DFT results

ruthenium diboride [P6/mmm, hexagonal] by r2SCAN meta-GGA → current spin polarization P (majority minus minority) 0.00 %, minimum plasma frequency over all directions 5.81 eV, maximum plasma frequency over all directions 6.79 eV, bulk resistivity times mean free path, ρ$_{0λ}$ 6.2 10⁻¹⁶ Ω m², product of bulk resistivity and mean free path along the most favourable axis 5.1 10⁻¹⁶ Ω m², resistivity times electron mean free path along the axis where the product is largest 6.9 10⁻¹⁶ Ω m²
CaMo$_6$Te$_8$ [R$\bar{3}$, rhombohedral] by r2SCAN+rVV10 → current spin polarization P (majority minus minority) 0.00 %, root-mean-square band velocity at E$_F$ 1.52 10⁵ m/s, minimum plasma frequency over all directions 0.71 eV, bulk resistivity times mean free path, ρ$_{0λ}$ 80.0 10⁻¹⁶ Ω m², product of bulk resistivity and mean free path along the most favourable axis 67.4 10⁻¹⁶ Ω m², resistivity times electron mean free path along the axis where the product is largest 128.3 10⁻¹⁶ Ω m²
MnP-type ruthenium monophosphide by r2SCAN meta-GGA → current spin polarization P (majority minus minority) 0.00 %, minimum plasma frequency over all directions 1.58 eV, maximum plasma frequency over all directions 2.39 eV, bulk resistivity times mean free path, ρ$_{0λ}$ 47.3 10⁻¹⁶ Ω m², product of bulk resistivity and mean free path along the most favourable axis 38.3 10⁻¹⁶ Ω m², resistivity times electron mean free path along the axis where the product is largest 54.8 10⁻¹⁶ Ω m²
Mo$_2$CoB$_2$ [Immm, orthorhombic] by r2SCAN meta-GGA → current spin polarization P (majority minus minority) 0.00 %, minimum plasma frequency over all directions 3.67 eV, maximum plasma frequency over all directions 4.68 eV, bulk resistivity times mean free path, ρ$_{0λ}$ 10.8 10⁻¹⁶ Ω m², product of bulk resistivity and mean free path along the most favourable axis 9.0 10⁻¹⁶ Ω m², resistivity times electron mean free path along the axis where the product is largest 13.9 10⁻¹⁶ Ω m²
Pt2B [P63/mmc] by r2SCAN meta-GGA → current spin polarization P (majority minus minority) 0.00 %, minimum plasma frequency over all directions 5.59 eV, maximum plasma frequency over all directions 6.15 eV, bulk resistivity times mean free path, ρ$_{0λ}$ 8.8 10⁻¹⁶ Ω m², product of bulk resistivity and mean free path along the most favourable axis 8.2 10⁻¹⁶ Ω m², resistivity times electron mean free path along the axis where the product is largest 10.3 10⁻¹⁶ Ω m²
V$_3$Zn [Cmmm, orthorhombic] by r2SCAN meta-GGA → current spin polarization P (majority minus minority) 0.00 %, minimum plasma frequency over all directions 3.33 eV, maximum plasma frequency over all directions 5.37 eV, bulk resistivity times mean free path, ρ$_{0λ}$ 8.6 10⁻¹⁶ Ω m², product of bulk resistivity and mean free path along the most favourable axis 6.4 10⁻¹⁶ Ω m², resistivity times electron mean free path along the axis where the product is largest 17.1 10⁻¹⁶ Ω m²
ZrPd7 [P4/mmm] by r2SCAN meta-GGA → current spin polarization P (majority minus minority) 0.00 %, minimum plasma frequency over all directions 3.32 eV, maximum plasma frequency over all directions 4.27 eV, bulk resistivity times mean free path, ρ$_{0λ}$ 12.5 10⁻¹⁶ Ω m², product of bulk resistivity and mean free path along the most favourable axis 11.4 10⁻¹⁶ Ω m², resistivity times electron mean free path along the axis where the product is largest 15.1 10⁻¹⁶ Ω m²
Ba$_2$IrAu [P$\bar{3}$m1, trigonal] by r2SCAN meta-GGA → current spin polarization P (majority minus minority) 0.00 %, minimum plasma frequency over all directions 2.03 eV, maximum plasma frequency over all directions 2.69 eV, bulk resistivity times mean free path, ρ$_{0λ}$ 49.0 10⁻¹⁶ Ω m², product of bulk resistivity and mean free path along the most favourable axis 39.2 10⁻¹⁶ Ω m², resistivity times electron mean free path along the axis where the product is largest 55.9 10⁻¹⁶ Ω m²
Nb$_3$Mo$_2$ [P$\bar{3}$m1, trigonal] by r2SCAN+rVV10 → current spin polarization P (majority minus minority) 0.00 %, root-mean-square band velocity at E$_F$ 4.87 10⁵ m/s, minimum plasma frequency over all directions 4.58 eV, bulk resistivity times mean free path, ρ$_{0λ}$ 6.1 10⁻¹⁶ Ω m², product of bulk resistivity and mean free path along the most favourable axis 4.9 10⁻¹⁶ Ω m², resistivity times electron mean free path along the axis where the product is largest 11.8 10⁻¹⁶ Ω m²
Ti$_2$PTe$_2$ [R$\bar{3}$m, rhombohedral] by r2SCAN meta-GGA → current spin polarization P (majority minus minority) 0.00 %, minimum plasma frequency over all directions 2.01 eV, maximum plasma frequency over all directions 3.80 eV, bulk resistivity times mean free path, ρ$_{0λ}$ 21.7 10⁻¹⁶ Ω m², product of bulk resistivity and mean free path along the most favourable axis 16.6 10⁻¹⁶ Ω m², resistivity times electron mean free path along the axis where the product is largest 57.0 10⁻¹⁶ Ω m²
rock-salt yttrium monosulfide by r2SCAN meta-GGA → current spin polarization P (majority minus minority) 0.00 %, minimum plasma frequency over all directions 6.93 eV, maximum plasma frequency over all directions 6.93 eV, bulk resistivity times mean free path, ρ$_{0λ}$ 10.0 10⁻¹⁶ Ω m², product of bulk resistivity and mean free path along the most favourable axis 10.0 10⁻¹⁶ Ω m², resistivity times electron mean free path along the axis where the product is largest 10.0 10⁻¹⁶ Ω m²
BaIn [Cmcm, orthorhombic] by r2SCAN+rVV10 → current spin polarization P (majority minus minority) 0.00 %, root-mean-square band velocity at E$_F$ 1.77 10⁵ m/s, minimum plasma frequency over all directions 0.33 eV, bulk resistivity times mean free path, ρ$_{0λ}$ 615.6 10⁻¹⁶ Ω m², product of bulk resistivity and mean free path along the most favourable axis 492.6 10⁻¹⁶ Ω m², resistivity times electron mean free path along the axis where the product is largest 734.7 10⁻¹⁶ Ω m²